pristine Cu(111), reaction pyrrole → NC4H4* + H* (by N-H scission), A = 0.88 nm², P = 10 Pa by transition-state theory on r2SCAN+rVV10 (remark: this method missed its lab check on sticking probabilities; assumes that the H is carried off) → log₁₀ of the net reaction rate per surface site (s⁻¹) at 150 °C, side reactions ignored -0.3, log₁₀ of the net reaction rate per surface site (s⁻¹) at 250 °C, side reactions ignored -0.1, log₁₀ of the net reaction rate per surface site (s⁻¹) at 350 °C, side reactions ignored 0.1, log₁₀ of the net reaction rate per surface site (s⁻¹) at 450 °C, side reactions ignored 0.3
pristine W(110), reaction [S]* + Hf(MeCp)2Me(OMe) → Me* + [S]Hf(MeCp)2(OMe)* (Hf(MeCp)2Me(OMe) = methoxo(methyl)bis(methylcyclopentadienyl)hafnium) at a full inhibitor layer of butanethiol (bound by BuSH → C4H9* + S* + ½ H2; 2.7 per nm²), A = 1.48 nm², P = 10 Pa by transition-state theory on optB88-vdW//r2SCAN+rVV10 (remark: not checked against measurements; from a constrained structure, not a true saddle; the product can fall back, so it assumes a further step that takes 1 s; with estimated vibrations) → log₁₀ of the net reaction rate per surface site (s⁻¹) at 150 °C, side reactions ignored -16.1, log₁₀ of the net reaction rate per surface site (s⁻¹) at 250 °C, side reactions ignored -16.3, log₁₀ of the net reaction rate per surface site (s⁻¹) at 350 °C, side reactions ignored -16.5
a-Si3N4 slab terminated by NH2 (4.3 nm⁻²) and NH (4.3 nm⁻²), reaction N-H* + MoO2Cl2 → N-MoO2Cl* + HCl at a full inhibitor layer of phenol (bound by phenol → C6H5O* + H*; 1.7 per nm²), A = 1.16 nm², P = 10 Pa by transition-state theory on rev-vdW-DF2//r2SCAN+rVV10 (remark: not checked against measurements; its edge-sharing tetrahedra may be unusually reactive; one patch of a glass that a learned potential made; the slab has a lower form; with estimated vibrations) → log₁₀ of the net reaction rate per surface site (s⁻¹) at 250 °C, side reactions ignored -0.1, log₁₀ of the net reaction rate per surface site (s⁻¹) at 400 °C, side reactions ignored -0.2, log₁₀ of the net reaction rate per surface site (s⁻¹) at 550 °C, side reactions ignored -0.2
amorphous TiO2 surface with an OH density of 4.1 nm⁻², reaction C5H13O3Si* + H* → C5H14O3Si at a full inhibitor layer of trimethoxy(propyl)silane (bound by Si(nPr)(OMe)3 + H* → SiC5H13O2* + CH4O; 2.0 per nm²), 1.46 nm² of surface per supercell by transition-state theory on optB88-vdW//r2SCAN+rVV10 (remark: r2SCAN+rVV10 missed its lab check on layers' densities and losses; one patch of a glass that a learned potential made; the loss may only thin the layer; with estimated vibrations) → log₁₀ of the net reaction rate per surface site (s⁻¹) at 150 °C, side reactions ignored -10.8, log₁₀ of the net reaction rate per surface site (s⁻¹) at 250 °C, side reactions ignored -4.9, log₁₀ of the net reaction rate per surface site (s⁻¹) at 350 °C, side reactions ignored -0.9, log₁₀ of the net reaction rate per surface site (s⁻¹) at 450 °C, side reactions ignored 1.9
amorphous HfO2 surface with an OH density of 6.7 nm⁻², reaction O-H* + HfCp(NMe2)3 → O-Hf(C5H5)(NMe2)2* + HNMe2 (HfCp(NMe2)3 = (cyclopentadienyl)tris(dimethylamido)hafnium) at a full inhibitor layer of hexafluoroacetylacetone (enol) (bound by Hhfac + OH* → C5HO2F6* + H2O; 2.5 per nm²), A = 1.19 nm², P = 10 Pa by transition-state theory on r2SCAN+rVV10 (remark: not checked against measurements; from a constrained structure, not a true saddle; one patch of a glass that a learned potential made; the final products' energy is unknown; with estimated vibrations) → log₁₀ of the net reaction rate per surface site (s⁻¹) at 150 °C, side reactions ignored -51.6, log₁₀ of the net reaction rate per surface site (s⁻¹) at 250 °C, side reactions ignored -43.1, log₁₀ of the net reaction rate per surface site (s⁻¹) at 350 °C, side reactions ignored -37.4
pristine (100) surface of TiN, reaction [C4H10O3P]* + Mo(cht)(CO)3 → [C4H10O3P]Mo(cht)(CO)2* + CO (Mo(cht)(CO)3 = tricarbonyl(cycloheptatriene)molybdenum) at a full inhibitor layer of butylphosphonic acid (bound by BuPO3H2 → PC4H10O3* + ½ H2; 5.6 per nm²), less one molecule per cell,, A = 1.78 nm², P = 10 Pa by transition-state theory on optB88-vdW//r2SCAN+rVV10 (remark: not checked against measurements; a higher saddle may lie on the way; a spectator ligand has slipped on or left its metal; its electronic state is in doubt; with estimated vibrations) → log₁₀ of the net reaction rate per surface site (s⁻¹) at 150 °C, side reactions ignored -36.3, log₁₀ of the net reaction rate per surface site (s⁻¹) at 250 °C, side reactions ignored -30.0, log₁₀ of the net reaction rate per surface site (s⁻¹) at 350 °C, side reactions ignored -25.7
bare Ru(0001), reaction [C8H10N]* + Hf(NMe2)4 → NMe2* + [C8H10N]Hf(NMe2)3* (Hf(NMe2)4 = tetrakis(dimethylamido)hafnium) at a full inhibitor layer of N,N-dimethylaniline (bound by PhNMe2 → C8H10N* + ½ H2; 1.9 per nm²), 1.57 nm² cell, gas at 10 Pa by transition-state theory on r2SCAN+rVV10 (remark: not checked against measurements; a structure isn't fully relaxed; from a constrained structure, not a true saddle; the final products' energy is unknown; with estimated vibrations) → log₁₀ of the net reaction rate per surface site (s⁻¹) at 150 °C, side reactions ignored -42.0, log₁₀ of the net reaction rate per surface site (s⁻¹) at 250 °C, side reactions ignored -35.3, log₁₀ of the net reaction rate per surface site (s⁻¹) at 350 °C, side reactions ignored -30.7
pristine Mo(110), reaction [C2H5O]* + Mo(CO)6 → [C2H5O]Mo(CO)5* + CO at a full inhibitor layer of ethanol (bound by EtOH → C2H5O* + ½ H2; 5.9 per nm²), less one molecule per cell,, A = 1.54 nm², P = 10 Pa by transition-state theory on r2SCAN+rVV10 (remark: not checked against measurements; a structure isn't fully relaxed; an upper limit; from a constrained structure, not a true saddle; other bonds change too; the final products' energy is unknown; the reference layer relaxed to a lower form; the true top may be higher; with estimated vibrations) → log₁₀ of the net reaction rate per surface site (s⁻¹) at 150 °C, side reactions ignored -39.0, log₁₀ of the net reaction rate per surface site (s⁻¹) at 250 °C, side reactions ignored -29.1, log₁₀ of the net reaction rate per surface site (s⁻¹) at 350 °C, side reactions ignored -22.3
amorphous SiO2 with 4.1 OH per nm², reaction O-[C3H9Si]* + WCl5 → O-WCl4* + [C3H9Si]Cl at a full inhibitor layer of (dimethylamino)trimethylsilane (bound by SiMe3(NMe2) + H* → SiC3H9* + C2H7N; 2.8 per nm²), 1.45 nm² cell, gas at 10 Pa by transition-state theory on optB88-vdW//r2SCAN+rVV10 (remark: not checked against measurements; one patch of a glass that a learned potential made; the slab has a lower form; with estimated vibrations) → log₁₀ of the net reaction rate per surface site (s⁻¹) at 250 °C, side reactions ignored -12.2, log₁₀ of the net reaction rate per surface site (s⁻¹) at 400 °C, side reactions ignored -9.6, log₁₀ of the net reaction rate per surface site (s⁻¹) at 550 °C, side reactions ignored -7.8
amorphous Al2O3 surface with an OH density of 7.2 nm⁻², reaction O-H* + AlMe2(OiPr) → O-AlMe2* + iPrOH (AlMe2(OiPr) = isopropoxodimethylaluminium) at a full inhibitor layer of acetylacetone (enol) (bound by Hacac + OH* → C5H7O2* + H2O; 3.6 per nm²), A = 1.11 nm², P = 10 Pa by transition-state theory on r2SCAN+rVV10 (remark: not checked against measurements; one patch of a glass that a learned potential made; the slab has a lower form; with estimated vibrations) → log₁₀ of the net reaction rate per surface site (s⁻¹) at 150 °C, side reactions ignored -12.4, log₁₀ of the net reaction rate per surface site (s⁻¹) at 250 °C, side reactions ignored -9.1, log₁₀ of the net reaction rate per surface site (s⁻¹) at 350 °C, side reactions ignored -8.0
amorphous Si2N2O (1.7 NH2/nm², 3.4 OH/nm², 3.4 NH/nm²), reaction N-H* + Si2H6 → N-SiH3* + SiH4, A = 1.18 nm², P = 10 Pa by transition-state theory on ωB97M-V//r2SCAN+rVV10 (remark: r2SCAN+rVV10 missed its lab check on sticking probabilities; its edge-sharing tetrahedra may be unusually reactive; one patch of a glass that a learned potential made; the slab has a lower form; with estimated vibrations) → log₁₀ of the net reaction rate per surface site (s⁻¹) at 150 °C, side reactions ignored -14.6, log₁₀ of the net reaction rate per surface site (s⁻¹) at 250 °C, side reactions ignored -11.7, log₁₀ of the net reaction rate per surface site (s⁻¹) at 350 °C, side reactions ignored -9.8, log₁₀ of the net reaction rate per surface site (s⁻¹) at 450 °C, side reactions ignored -8.3
Cu native-oxide surrogate, Cu2O(100) with 5.6 bridging OH per square nanometer, reaction C2H5O* + H2 → EtOH + H* at a full inhibitor layer of ethanol (bound by EtOH + OH* → C2H5O* + H2O; 5.6 per nm²), A = 1.43 nm², P = 10 Pa by transition-state theory on HSE06-D3(BJ)//r2SCAN+rVV10 (remark: r2SCAN+rVV10 missed its lab check on layers' densities and losses) → log₁₀ of the net reaction rate per surface site (s⁻¹) at 150 °C, side reactions ignored -11.3, log₁₀ of the net reaction rate per surface site (s⁻¹) at 250 °C, side reactions ignored -8.6, log₁₀ of the net reaction rate per surface site (s⁻¹) at 350 °C, side reactions ignored -6.8, log₁₀ of the net reaction rate per surface site (s⁻¹) at 450 °C, side reactions ignored -5.5
clean C54-TiSi2(001) surface, reaction MoO2Cl2 → MoOCl2* + O* at a full inhibitor layer of 3-hexyne (bound by hexyne → C6H9* + H*; 2.6 per nm²), A = 1.57 nm², P = 10 Pa by transition-state theory on optB88-vdW//r2SCAN+rVV10 (remark: not checked against measurements; from a constrained structure, not a true saddle; its electronic state is in doubt; the product can fall back, so it assumes a further step that takes 1 s; the slab has a lower form; with estimated vibrations) → log₁₀ of the net reaction rate per surface site (s⁻¹) at 250 °C, side reactions ignored -7.5, log₁₀ of the net reaction rate per surface site (s⁻¹) at 400 °C, side reactions ignored -5.6, log₁₀ of the net reaction rate per surface site (s⁻¹) at 550 °C, side reactions ignored -4.3